Computed values

Compound & Space group & System & Method & Near-Fermi-level density of states (DOS, window half-width ≈ 0.2 eV) [states/eV per atom] \\
\hline
orthorhombic TaSiCSn & #25 & -1.5% uniaxial strain along [001], other dimensions held & PBE & 0.634 \\